* Sn3Ge9Si4 (P3m1): PET-OMAD-S (machine-learned potential) VRH shear modulus G 33.08 GPa, VRH Young's modulus 84.20 GPa, C11 107.3 GPa, C12 41.17 GPa, C13 32.84 GPa, C33 127.3 GPa
* Zn2Cd3SSe2Te2 (Cm): Stillinger-Weber (force field) VRH shear modulus G 26.71 GPa, VRH Young's modulus 69.42 GPa, frequency of the highest optical mode at Γ in the computed cell 405.4 cm⁻¹, excess enthalpy over a mechanical mixture of Cm Zn5SSe2Te2 and Cm Cd5SSe2Te2 28.21 meV/atom, Voigt-Reuss-Hill Poisson ratio ν_VRH 0.300, longitudinal sound velocity vl (polycrystalline) 4.093 km/s
* MgZnHg2Te4 (I-4): SevenNet-l3i5 (machine-learned potential) VRH shear modulus G 13.79 GPa, VRH Young's modulus 36.73 GPa, frequency of the highest optical mode at Γ in the computed cell 233.6 cm⁻¹, excess enthalpy over a mechanical mixture of I-42m MgZn3Te4 and I-42m MgHg3Te4 3.645 meV/atom
* B2SbAs (P-4m2): r²SCAN+D3(BJ) VRH shear modulus G 110.3 GPa, VRH Young's modulus 254.7 GPa, excess enthalpy over a mechanical mixture of F-43m BSb and F-43m BAs 70.16 meV/atom, Voigt-Reuss-Hill Poisson ratio ν_VRH 0.154, longitudinal sound velocity vl (polycrystalline) 6.833 km/s, shear sound speed (polycrystalline) 4.368 km/s